| formula | space group | case | experiment | theory | remark | mean electron effective mass [m_e] |
|---|---|---|---|---|---|---|
| Mg-Nb-Os-Al compound MgNbOsAl | F$\bar{4}$3m | - | - | PBEsol | doubtful: the gap is so narrow that the bands may be inverted | 0.29 |
| zinc cadmium telluride (ZnCdTe$_2$) | P$\bar{4}$m2 | - | - | PBEsol | - | 0.07 |
| Si2H2Cl4 | P21/c | - | - | HSE06 | doubtful | 1.68 |
| As3 Be2 P1 Si2 | C2 | - | - | r2SCAN | - | 0.39 |
| Ga2 In2 S1 Se3 | Pm | ε$_{biax}$ = -2.4% in the (001) plane | - | HSE06+D3 | - | 0.23 |
| magnesium silver hydride (Mg$_2$AgH$_5$) | Cmcm | - | - | vdW-DF2 | - | 0.69 |
| C5 Si4 Zr1 | P3m1 | - | - | HLE17 | - | 0.62 |
| sodium iron aluminum hydride (NaFeAlH$_6$) | P312 | ε$_{biax}$ = -0.75% in the (0001) plane | - | r2SCAN | - | 1.08 |
| O6 Pb1 Sr1 Te1 | P312 | - | - | PBEsol | - | 0.40 |
| As2 Br2 Mo1 W1 | P3m1 | - | - | r²SCAN+rVV10 | - | 0.51 |
| lithium beryllium tin selenide (Li$_2$BeSnSe$_4$) | I$\bar{4}$ | external pressure of 1.5 GPa | - | PBEsol | doubtful | 0.29 |
| C$_4$H$_4$N$_8$ | P2$_1$/c | external pressure of 2 GPa | - | HSE06+D3(BJ) | - | 1.39 |
| ZnGaSnAs3 | Imm2 | - | - | HISS | - | 0.06 |
| Ca4GaTaO8 | Cmmm | - | - | PBEsol | doubtful | 1.26 |
| Ag2 Cl6 K1 Sb1 | R3 | - | - | TASK | doubtful | 1.64 |
| Mg2HgSe2Te | Cm | - | - | PBEsol | - | 0.12 |
| ZnTe | F-43m | +3.6% shear strain between [110] and [001] | unstrained ZnTe (cubic (Td), F-43m): electron mass = 0.12 m_e (single crystal) | r2SCAN | - | 0.11 |
| CsNa2Bi | R-3m | - | - | r2SCAN | - | 0.08 |
| C10H14O4Pt | P-1 | -1% biaxial strain in the (001) plane | - | HSE06 | - | 2.37 |
| SnMgSSe | - | sheet, +2.25% biaxial strain in its plane | - | r2SCAN | - | 0.23 |
| LiZrRhGe | F-43m | - | - | HSE06 | doubtful | 1.00 |
| Ge2 Lu2 O5 | P$\bar{3}$m1 | - | - | rev-vdW-DF2 | - | 0.37 |
| C6H18SSi2 | C2/c | at 4 GPa | - | HSE06+D3 | - | 0.87 |
| C$_{14}$H$_{12}$N$_2$O$_4$ | P$\bar{1}$ | under biaxial strain of +1.6% in the (001) plane, other dimensions fixed | - | r²SCAN+D3(BJ) | doubtful | 3.53 |
| half-Heusler YNiSb | - | ε$_{biax}$ = +0.8% in the (001) plane | - | LDA | doubtful: the gap is so narrow that the bands may be inverted | 0.76 |
| C$_7$H$_3$ClN$_2$O$_2$ | P$\bar{1}$ | - | - | r²SCAN+D3(BJ) | doubtful | 8.07 |
| S4 Sn1 Te1 | P2/m | - | - | r²SCAN+D3(BJ) | - | 0.42 |
| CO$_2$ (carbon dioxide) | P4$_2$/mnm | external pressure of 2 GPa | - | LAK | - | 0.67 |
| Mg4 S1 Se3 | Pmm2 | - | - | LDA | - | 0.18 |
| Hf2SnS4Se2 | P3m1 | at 0.5 GPa | - | OFR2 | - | 0.49 |
| magnesium zinc sulfide (MgZn$_5$S$_6$) | C222 | -1% [001] uniaxial strain | - | r2SCAN | - | 0.21 |
| CuH (copper hydride) | P6$_3$mc | ε$_{biax}$ = +1.2% in the (0001) plane | - | PBEsol+D3 | - | 0.16 |